Calculations on a neutral Ga vacancy (site 2 of 5) in Ga5AlN5As [P3m1] (48-atom cell) with PBEsol yield a theoretical energy gap between occupied and unoccupied states of 0.000 eV.